Relaxed structures from a DFT study of dicobalt hexacarbonyl tert-butylacetylene adsorbed on hydroxylated monoclinic HfO2(-111), with 2.3 terminal OH, 2.3 bridging OH and 2.3 H2O per nm²

They can include metastable forms and reference structures, such as a clean host or a free molecule. Learned potentials proposed many of the starting structures, and made any amorphous part.

A slab (C12Co2H34Hf36O90), relaxed in r2SCAN+rVV10 with the first 54 atoms held:
174
Lattice="11.8704 0 0 -4.9449 11.0328 0 0 0 35" pbc="T T F"
H 5.781 0.335 5.001
H 0.175 4.016 5.002
H 6.436 7.677 5
H 2.74 1.61 5.149
H 3.403 8.965 5.148
O 3.085 2.509 5.249
H 2.27 3.106 5.204
H 9.008 5.277 5.155
H 8.532 6.772 5.204
O 3.746 9.864 5.249
H 2.93 10.46 5.204
O -2.521 6.178 5.25
O 6.57 0.337 5.549
O 7.226 7.679 5.548
O 0.965 4.016 5.55
H 7.351 2.435 5.778
H 1.745 6.111 5.779
H -3.86 9.795 5.774
O 7.866 3.129 6.224
O 2.26 6.805 6.224
O -3.345 10.486 6.223
O 10.631 0.476 6.784
O 5.026 4.154 6.785
O -0.58 7.831 6.784
O 4.208 0.469 6.934
O -1.397 4.146 6.936
O 4.867 7.824 6.936
Hf 9.511 2.274 7.338
Hf 3.906 5.952 7.338
Hf -1.699 9.63 7.337
Hf 3.778 2.548 7.42
Hf -1.828 6.225 7.42
Hf 4.438 9.903 7.42
O 8.237 0.675 7.487
O 2.632 4.353 7.487
O -2.974 8.031 7.483
Hf 6.253 0.118 7.598
O 1.75 1.951 7.561
Hf 0.649 3.796 7.598
O 8.016 5.628 7.565
Hf 6.913 7.473 7.598
O 2.41 9.307 7.561
Hf 0.501 0.396 7.899
Hf 6.766 4.074 7.9
Hf 1.161 7.751 7.899
O 5.815 2.093 8.199
O 0.21 5.771 8.199
O 6.476 9.449 8.198
O -0.583 2.231 8.48
O 5.682 5.909 8.48
O 0.077 9.586 8.479
O 8.479 3.11 8.806
O 2.873 6.789 8.806
O -2.731 10.466 8.805
O 3.739 2.847 9.458
O -1.867 6.528 9.46
O 4.399 10.203 9.461
O 6.62 0.16 9.839
O 1.013 3.838 9.838
O 7.279 7.518 9.84
O 0.205 0.292 10.022
O 6.47 3.97 10.023
O 0.865 7.649 10.022
Hf 5.463 1.993 10.358
Hf -0.145 5.672 10.36
Hf 6.122 9.35 10.361
O 4.206 0.413 10.603
Hf -0.265 2.292 10.618
O -1.399 4.091 10.606
Hf 6.001 5.971 10.619
O 4.865 7.769 10.602
Hf 0.396 9.648 10.62
O 9.647 1.683 10.814
Hf 8.509 3.485 10.81
O 4.042 5.36 10.816
Hf 2.904 7.163 10.809
O -1.563 9.04 10.818
Hf -2.7 10.841 10.811
Hf 8.394 0.101 11.041
Hf 2.787 3.777 11.036
Hf -2.817 7.458 11.041
O 1.77 1.804 11.397
O 8.038 5.483 11.396
O 2.43 9.161 11.399
O 7.233 1.935 11.572
O 1.626 5.614 11.57
O -3.977 9.296 11.577
O 4.511 2.918 11.938
O -1.092 6.605 11.94
O 5.175 10.281 11.943
O -0.248 2.638 12.633
O 6.021 6.331 12.63
O 0.413 10.006 12.635
O 8.84 3.541 12.942
O 3.228 7.218 12.939
O -2.373 10.907 12.949
O 8.036 0 13.194
O 2.433 3.675 13.185
O -3.172 7.355 13.191
Hf 1.48 1.704 13.528
Hf 7.749 5.38 13.522
Hf 2.142 9.053 13.524
Hf 7.603 1.968 13.802
O 6.501 3.82 13.828
Hf 1.99 5.644 13.796
Hf -3.614 9.324 13.807
O 0.24 0.143 13.886
O 5.613 1.415 13.923
O 0.001 5.091 13.9
O 0.896 7.495 13.86
O 6.271 8.768 13.909
Hf 4.477 3.231 13.966
Hf -1.135 6.903 13.976
Hf 5.132 10.58 13.979
Hf -1.27 3.499 14.102
Hf 4.993 7.179 14.101
Hf -0.609 10.858 14.106
O 9.645 1.616 14.479
O 4.033 5.297 14.469
O -1.571 8.978 14.48
O 9.488 5.301 14.638
O 3.879 8.975 14.627
O 3.221 1.636 14.655
O 0.412 2.686 15.192
O 6.648 6.318 15.197
O 1.045 9.999 15.204
H 0.905 3.423 15.599
H 7.162 7.012 15.647
H 1.564 10.683 15.66
O 1.661 5.373 15.842
O 7.283 1.784 15.855
O -3.939 9.054 15.85
O 5.201 3.287 16.128
H 6.028 2.691 16.162
H 5.536 4.193 16.204
H 0.356 6.316 16.199
O -0.451 6.92 16.154
H 6.603 9.959 16.198
O 5.761 10.514 16.162
H -0.097 7.813 16.276
H 10.958 0.383 16.402
H 8.055 1.805 16.428
H 2.452 5.432 16.387
H -3.148 9.053 16.397
H 2.627 2.585 16.805
H -1.781 10.838 17.013
O 10.683 2.13 17.808
C 2.529 2.524 17.879
H 4.585 0.022 18.049
O 4.084 5.768 18.024
C -1.359 10.619 18
H -4.11 10.788 17.985
H -1.261 9.535 18.11
C -0.235 2.47 18.352
C 3.899 4.798 18.606
C 2.537 1.628 18.873
O 6.239 2.049 18.952
C 0.941 4.777 19.043
O 0.806 5.909 18.964
H -3.59 9.457 19.025
C -3.671 10.544 18.953
C 2.663 0.148 19.096
C 5.195 2.496 19.094
Co 1.184 3.02 19.202
Co 3.616 3.204 19.345
H -4.344 10.891 19.738
C -1.715 10.865 20.479
H 4.24 0.229 20.59
H -1.677 9.784 20.631
C 0.752 2.584 20.878
C 3.652 3.312 21.119
H 2.605 0.265 21.263
O 0.466 2.262 21.936
O 3.66 3.383 22.26

A slab (C12Co2H34Hf36O90), relaxed in r2SCAN+rVV10 with the first 54 atoms held:
174
Lattice="11.8704 0 0 -4.9449 11.0328 0 0 0 35" pbc="T T F"
H 5.781 0.335 5.001
H 0.175 4.016 5.002
H 6.436 7.677 5
H 2.74 1.61 5.149
H 3.403 8.965 5.148
O 3.085 2.509 5.249
H 2.27 3.106 5.204
H 9.008 5.277 5.155
H 8.532 6.772 5.204
O 3.746 9.864 5.249
H 2.93 10.46 5.204
O -2.521 6.178 5.25
O 6.57 0.337 5.549
O 7.226 7.679 5.548
O 0.965 4.016 5.55
H 7.351 2.435 5.778
H 1.745 6.111 5.779
H -3.86 9.795 5.774
O 7.866 3.129 6.224
O 2.26 6.805 6.224
O -3.345 10.486 6.223
O 10.631 0.476 6.784
O 5.026 4.154 6.785
O -0.58 7.831 6.784
O 4.208 0.469 6.934
O -1.397 4.146 6.936
O 4.867 7.824 6.936
Hf 9.511 2.274 7.338
Hf 3.906 5.952 7.338
Hf -1.699 9.63 7.337
Hf 3.778 2.548 7.42
Hf -1.828 6.225 7.42
Hf 4.438 9.903 7.42
O 8.237 0.675 7.487
O 2.632 4.353 7.487
O -2.974 8.031 7.483
Hf 6.253 0.118 7.598
O 1.75 1.951 7.561
Hf 0.649 3.796 7.598
O 8.016 5.628 7.565
Hf 6.913 7.473 7.598
O 2.41 9.307 7.561
Hf 0.501 0.396 7.899
Hf 6.766 4.074 7.9
Hf 1.161 7.751 7.899
O 5.815 2.093 8.199
O 0.21 5.771 8.199
O 6.476 9.449 8.198
O -0.583 2.231 8.48
O 5.682 5.909 8.48
O 0.077 9.586 8.479
O 8.479 3.11 8.806
O 2.873 6.789 8.806
O -2.731 10.466 8.805
O 3.738 2.848 9.46
O -1.866 6.528 9.46
O 4.399 10.204 9.46
O 6.62 0.161 9.84
O 1.014 3.839 9.839
O 7.279 7.517 9.839
O 0.206 0.293 10.022
O 6.47 3.97 10.022
O 0.865 7.648 10.023
Hf 5.461 1.994 10.36
Hf -0.143 5.672 10.362
Hf 6.122 9.349 10.361
O 4.206 0.414 10.605
Hf -0.264 2.293 10.618
O -1.399 4.091 10.602
Hf 6 5.972 10.619
O 4.865 7.769 10.605
Hf 0.397 9.648 10.619
O 9.648 1.684 10.817
Hf 8.51 3.485 10.807
O 4.041 5.361 10.813
Hf 2.904 7.162 10.812
O -1.562 9.038 10.816
Hf -2.701 10.84 10.81
Hf 8.394 0.101 11.041
Hf 2.788 3.78 11.041
Hf -2.816 7.457 11.04
O 1.772 1.805 11.399
O 8.036 5.484 11.393
O 2.433 9.159 11.399
O 7.233 1.94 11.573
O 1.628 5.614 11.575
O -3.978 9.291 11.573
O 4.514 2.928 11.94
O -1.095 6.596 11.944
O 5.174 10.28 11.943
O -0.245 2.651 12.632
O 6.015 6.322 12.633
O 0.415 10.002 12.63
O 8.836 3.548 12.94
O 3.235 7.217 12.947
O -2.377 10.895 12.941
O 8.039 0.001 13.191
O 2.433 3.679 13.194
O -3.172 7.354 13.191
Hf 1.481 1.699 13.524
Hf 7.75 5.381 13.516
Hf 2.142 9.056 13.526
Hf 7.598 1.971 13.8
Hf 1.996 5.646 13.81
O 0.897 7.495 13.845
Hf -3.615 9.324 13.804
O 0.235 0.142 13.859
O 5.611 1.414 13.901
O 6.506 3.823 13.881
O 0.007 5.092 13.923
O 6.269 8.77 13.915
Hf 4.471 3.226 13.974
Hf -1.13 6.907 13.98
Hf 5.129 10.58 13.978
Hf -1.271 3.503 14.1
Hf 4.995 7.179 14.11
Hf -0.609 10.858 14.098
O 9.637 1.626 14.481
O 4.041 5.295 14.488
O -1.57 8.976 14.479
O 3.22 1.621 14.628
O 9.482 5.3 14.649
O 3.882 8.982 14.635
O 0.381 2.648 15.206
O 6.676 6.343 15.186
O 1.045 10.008 15.195
H 7.186 7.058 15.608
H 0.897 3.342 15.652
H 1.559 10.696 15.652
O 7.267 1.727 15.846
O 1.677 5.426 15.86
O -3.934 9.083 15.853
O 5.115 3.153 16.144
O -0.431 6.906 16.137
H 11.12 0.491 16.245
H 5.954 2.581 16.171
H 0.408 6.333 16.175
H 6.619 10.021 16.209
O 5.816 10.628 16.16
H -0.144 7.811 16.319
H 8.043 1.71 16.413
H 5.419 4.047 16.354
H 2.448 5.439 16.434
H -3.133 9.104 16.385
H 7.58 4.723 16.731
H 9.733 2.604 17.335
H -1.175 4.95 17.547
C 7.646 4.757 17.808
O 5.42 7.694 17.782
O -2.137 8.094 18.205
C 6.286 7.164 18.307
C 9.805 2.457 18.417
O 3.854 4.957 18.546
C -2.93 7.322 18.498
H 10.756 1.962 18.625
C -0.998 4.7 18.594
H 9.003 1.79 18.739
H -0.04 4.18 18.671
O 6.245 1.273 18.779
C 8.436 4.461 18.844
C 4.904 4.619 18.855
C 6.39 2.392 18.955
Co 7.652 6.269 19.034
C 9.752 3.809 19.149
H -0.923 5.633 19.155
Co 6.551 4.105 19.296
C 9.943 3.598 20.648
H -0.932 3.197 20.849
C 7.756 6.671 20.764
H 9.208 2.895 21.043
C 6.598 3.996 21.075
H -2.03 4.541 21.188
O 7.821 6.941 21.872
O 6.622 3.916 22.214

A slab (C12Co2H34Hf36O90), relaxed in r2SCAN+rVV10 with the first 54 atoms held:
174
Lattice="11.8704 0 0 -4.9449 11.0328 0 0 0 35" pbc="T T F"
H 5.781 0.335 5.001
H 0.175 4.016 5.002
H 6.436 7.677 5
H 2.74 1.61 5.149
H 3.403 8.965 5.148
O 3.085 2.509 5.249
H 2.27 3.106 5.204
H 9.008 5.277 5.155
H 8.532 6.772 5.204
O 3.746 9.864 5.249
H 2.93 10.46 5.204
O -2.521 6.178 5.25
O 6.57 0.337 5.549
O 7.226 7.679 5.548
O 0.965 4.016 5.55
H 7.351 2.435 5.778
H 1.745 6.111 5.779
H -3.86 9.795 5.774
O 7.866 3.129 6.224
O 2.26 6.805 6.224
O -3.345 10.486 6.223
O 10.631 0.476 6.784
O 5.026 4.154 6.785
O -0.58 7.831 6.784
O 4.208 0.469 6.934
O -1.397 4.146 6.936
O 4.867 7.824 6.936
Hf 9.511 2.274 7.338
Hf 3.906 5.952 7.338
Hf -1.699 9.63 7.337
Hf 3.778 2.548 7.42
Hf -1.828 6.225 7.42
Hf 4.438 9.903 7.42
O 8.237 0.675 7.487
O 2.632 4.353 7.487
O -2.974 8.031 7.483
Hf 6.253 0.118 7.598
O 1.75 1.951 7.561
Hf 0.649 3.796 7.598
O 8.016 5.628 7.565
Hf 6.913 7.473 7.598
O 2.41 9.307 7.561
Hf 0.501 0.396 7.899
Hf 6.766 4.074 7.9
Hf 1.161 7.751 7.899
O 5.815 2.093 8.199
O 0.21 5.771 8.199
O 6.476 9.449 8.198
O -0.583 2.231 8.48
O 5.682 5.909 8.48
O 0.077 9.586 8.479
O 8.479 3.11 8.806
O 2.873 6.789 8.806
O -2.731 10.466 8.805
O 3.74 2.848 9.46
O -1.867 6.523 9.457
O 4.398 10.204 9.46
O 6.619 0.163 9.841
O 1.013 3.838 9.84
O 7.278 7.515 9.838
O 0.204 0.294 10.023
O 6.47 3.968 10.022
O 0.864 7.646 10.021
Hf 5.463 1.994 10.36
Hf -0.142 5.669 10.357
Hf 6.12 9.35 10.358
O 4.205 0.414 10.6
Hf -0.268 2.296 10.634
O -1.399 4.09 10.604
Hf 6 5.968 10.616
O 4.865 7.768 10.605
Hf 0.395 9.647 10.617
O 9.646 1.683 10.82
Hf 8.513 3.484 10.814
O 4.04 5.359 10.811
Hf 2.903 7.16 10.809
O -1.564 9.037 10.812
Hf -2.702 10.842 10.806
Hf 8.392 0.101 11.041
Hf 2.788 3.778 11.039
Hf -2.817 7.455 11.032
O 1.768 1.808 11.394
O 8.037 5.478 11.396
O 2.432 9.158 11.393
O 7.235 1.942 11.579
O 1.625 5.611 11.575
O -3.979 9.294 11.568
O 4.515 2.921 11.941
O -1.093 6.594 11.935
O 5.172 10.28 11.938
O 6.014 6.312 12.628
O 0.415 10.006 12.627
O -0.258 2.651 12.656
O 3.231 7.212 12.939
O -2.372 10.893 12.933
O 8.849 3.55 12.967
O 2.438 3.679 13.19
O -3.174 7.358 13.173
O 3.087 11.027 13.188
Hf 1.483 1.695 13.517
Hf 7.747 5.381 13.521
Hf 2.143 9.053 13.517
Hf 7.604 1.966 13.808
Hf 1.99 5.641 13.805
O 0.895 7.493 13.82
Hf -3.618 9.32 13.789
O 0.241 0.129 13.864
O 5.619 1.411 13.919
O 6.504 3.821 13.879
O 0.002 5.087 13.947
O 6.266 8.763 13.895
Hf 4.475 3.221 13.974
Hf -1.133 6.912 13.96
Hf 5.13 10.576 13.971
Hf 4.99 7.175 14.092
Hf -0.611 10.857 14.096
Hf -1.271 3.497 14.166
O 9.644 1.595 14.467
O 4.035 5.297 14.494
O -1.58 8.979 14.475
O 3.227 1.617 14.623
O -2.392 5.342 14.642
O 3.88 8.975 14.634
O 0.447 2.616 15.18
O 6.667 6.366 15.192
O 1.038 9.982 15.194
H 7.154 7.127 15.566
H 0.953 3.29 15.661
H 1.554 10.656 15.667
O -3.949 8.991 15.84
O 7.292 1.75 15.86
O 1.673 5.467 15.866
O -0.407 6.997 16.121
H 5.948 2.616 16.2
O 5.111 3.182 16.16
H 0.419 6.404 16.157
H -0.072 7.904 16.194
H 6.608 9.966 16.208
O 5.814 10.58 16.158
H 11.123 0.436 16.275
H 5.407 4.084 16.342
H 8.089 1.736 16.397
H 2.459 5.516 16.417
H -3.145 8.987 16.369
O 10.209 3.534 16.752
H 8.809 6.415 16.781
H 5.932 5.868 17.452
C -1.683 4.214 17.687
H 7.262 3.636 17.797
C 8.823 6.338 17.857
O -0.802 9.331 18.175
C 5.729 5.855 18.526
H 4.796 5.318 18.714
C -1.558 8.624 18.662
C 6.979 3.706 18.85
C 8.16 5.852 18.916
C -0.153 6.002 18.95
H 5.593 6.887 18.853
H 6.014 3.21 18.978
Co -1.802 5.341 18.989
O 0.912 6.419 18.956
C 7.689 8.628 19.227
O 6.81 9.355 19.162
C 6.877 5.174 19.292
Co -2.809 7.546 19.342
H 7.725 3.171 19.439
C -1.858 4.442 20.533
C 6.609 5.248 20.793
H 5.684 4.718 21.032
H 6.5 6.285 21.117
C -2.604 7.47 21.108
H 7.417 4.793 21.366
O 9.981 3.81 21.484
O -2.469 7.378 22.238

A slab (C12Co2H34Hf36O90), relaxed in r2SCAN+rVV10 with the first 54 atoms held:
174
Lattice="11.8704 0 0 -4.9449 11.0328 0 0 0 35" pbc="T T F"
H 5.781 0.335 5.001
H 0.175 4.016 5.002
H 6.436 7.677 5
H 2.74 1.61 5.149
H 3.403 8.965 5.148
O 3.085 2.509 5.249
H 2.27 3.106 5.204
H 9.008 5.277 5.155
H 8.532 6.772 5.204
O 3.746 9.864 5.249
H 2.93 10.46 5.204
O -2.521 6.178 5.25
O 6.57 0.337 5.549
O 7.226 7.679 5.548
O 0.965 4.016 5.55
H 7.351 2.435 5.778
H 1.745 6.111 5.779
H -3.86 9.795 5.774
O 7.866 3.129 6.224
O 2.26 6.805 6.224
O -3.345 10.486 6.223
O 10.631 0.476 6.784
O 5.026 4.154 6.785
O -0.58 7.831 6.784
O 4.208 0.469 6.934
O -1.397 4.146 6.936
O 4.867 7.824 6.936
Hf 9.511 2.274 7.338
Hf 3.906 5.952 7.338
Hf -1.699 9.63 7.337
Hf 3.778 2.548 7.42
Hf -1.828 6.225 7.42
Hf 4.438 9.903 7.42
O 8.237 0.675 7.487
O 2.632 4.353 7.487
O -2.974 8.031 7.483
Hf 6.253 0.118 7.598
O 1.75 1.951 7.561
Hf 0.649 3.796 7.598
O 8.016 5.628 7.565
Hf 6.913 7.473 7.598
O 2.41 9.307 7.561
Hf 0.501 0.396 7.899
Hf 6.766 4.074 7.9
Hf 1.161 7.751 7.899
O 5.815 2.093 8.199
O 0.21 5.771 8.199
O 6.476 9.449 8.198
O -0.583 2.231 8.48
O 5.682 5.909 8.48
O 0.077 9.586 8.479
O 8.479 3.11 8.806
O 2.873 6.789 8.806
O -2.731 10.466 8.805
O 3.74 2.845 9.457
O -1.867 6.529 9.459
O 4.4 10.203 9.46
O 6.619 0.161 9.84
O 1.014 3.839 9.837
O 7.279 7.519 9.84
O 0.206 0.291 10.022
O 6.47 3.969 10.021
O 0.864 7.651 10.023
Hf 5.465 1.991 10.356
Hf -0.145 5.674 10.358
Hf 6.125 9.351 10.36
O 4.207 0.413 10.603
Hf -0.265 2.292 10.617
O -1.4 4.092 10.601
Hf 6 5.97 10.617
O 4.866 7.77 10.6
Hf 0.393 9.652 10.636
O 9.647 1.682 10.814
Hf 8.51 3.484 10.809
O 4.042 5.361 10.813
Hf 2.904 7.167 10.806
O -1.563 9.039 10.82
Hf -2.697 10.84 10.814
Hf 8.394 0.1 11.039
Hf 2.788 3.779 11.03
Hf -2.818 7.458 11.04
O 1.773 1.803 11.393
O 8.038 5.481 11.392
O 2.428 9.164 11.396
O 7.232 1.934 11.574
O 1.626 5.619 11.567
O -3.973 9.298 11.575
O 4.515 2.918 11.934
O -1.094 6.604 11.938
O 5.174 10.275 11.94
O -0.248 2.645 12.627
O 6.02 6.327 12.628
O 0.405 10.009 12.657
O 8.84 3.54 12.939
O 3.234 7.219 12.934
O -2.357 10.909 12.965
O 8.043 0 13.19
O 2.435 3.684 13.169
O -3.181 7.349 13.186
Hf 1.483 1.706 13.517
Hf 7.751 5.378 13.516
Hf 2.143 9.054 13.521
Hf 7.601 1.964 13.8
O 6.504 3.817 13.819
Hf 1.987 5.644 13.784
Hf -3.604 9.323 13.806
O 0.24 0.144 13.855
O 5.611 1.41 13.945
O 0.002 5.086 13.895
O 0.902 7.487 13.866
O 6.278 8.767 13.915
Hf 4.478 3.235 13.955
Hf -1.137 6.9 13.97
Hf 5.138 10.578 13.974
Hf -1.274 3.499 14.099
Hf 4.995 7.182 14.095
Hf -0.612 10.855 14.166
O 9.642 1.619 14.48
O 4.025 5.304 14.483
O -1.564 8.95 14.456
O 3.217 1.671 14.638
O 9.485 5.301 14.634
O 3.889 8.976 14.632
O 0.403 2.666 15.187
O 6.64 6.308 15.202
O 1.1 9.975 15.188
H 0.888 3.42 15.575
H 7.16 6.992 15.658
H 1.608 10.65 15.665
O 1.649 5.313 15.833
O -3.926 9.112 15.849
O 7.288 1.788 15.861
H 6.049 2.718 16.148
O 5.225 3.318 16.119
H 11.101 0.48 16.245
H 5.571 4.222 16.17
H 0.344 6.295 16.195
O -0.446 6.913 16.161
H 6.636 10.018 16.201
O 5.817 10.611 16.151
H -0.075 7.802 16.255
H 8.071 1.835 16.417
H 2.459 5.315 16.351
H -3.149 9.124 16.416
H 2.698 2.894 16.692
O -1.094 10.872 16.744
H 4.035 5.586 17.519
C 3.812 0.513 17.681
C 2.701 2.858 17.768
O -0.866 3.594 17.845
C 0.032 3.089 18.344
H 1.575 5.798 18.373
H 5.269 4.943 18.603
C 4.344 5.519 18.566
O -4.196 10.507 18.643
C 0.971 0.587 18.787
C 2.907 3.529 18.903
H 4.56 6.529 18.921
Co 3.765 1.734 18.954
C 5.427 2.286 18.952
O 6.526 2.604 18.978
Co 1.395 2.283 19.095
C 3.251 4.887 19.443
C 1.986 5.761 19.383
H 2.235 6.778 19.694
H 1.216 5.376 20.052
C 3.737 1.074 20.599
C 1.051 2.528 20.832
C 3.746 4.806 20.887
H 4.664 4.22 20.953
H 3.952 5.808 21.266
H 2.999 4.346 21.535
O 3.701 0.637 21.655
O 0.799 2.711 21.931

The free adsorbate (C12Co2H10O6), relaxed in r2SCAN+rVV10:
30
C12Co2H10O6
C -1.302 -2.098 -0.519
C -1.366 -0.652 -0.003
C -2.515 0.079 -0.713
C -1.612 -0.658 1.504
C -0.078 0.037 -0.347
C 0.592 0.578 -1.376
Co 1.827 -0.438 -0.268
C 1.935 -1.147 1.365
O 1.995 -1.627 2.4
C 3.451 0.201 -0.637
O 4.487 0.617 -0.874
C 1.885 -1.876 -1.262
O 1.93 -2.802 -1.931
Co 0.78 1.726 0.177
C -0.573 2.821 0.023
O -1.443 3.559 -0.071
C 0.891 1.62 1.949
O 0.966 1.533 3.086
C 2.079 2.826 -0.371
O 2.889 3.532 -0.754
H -2.259 -2.59 -0.341
H -0.525 -2.662 -0.001
H -1.095 -2.126 -1.59
H -2.357 0.101 -1.793
H -3.456 -0.435 -0.513
H -2.611 1.105 -0.357
H -0.794 -1.144 2.037
H -1.713 0.359 1.886
H -2.534 -1.199 1.73
H 0.526 0.76 -2.437
